Simulation summary

geikielite (MgTiO3) (space group R-3, #148), point defect H_O, on 1 of 24 sublattice sites / MACE-MPA-0 (machine-learned potential) / ΔE_sub: 4.3 eV
Cu2HgSnS2Te2 (space group Fmm2), Ag substituting for Hg, 1 in 4 / r²SCAN / ΔE_sub: 0.0 eV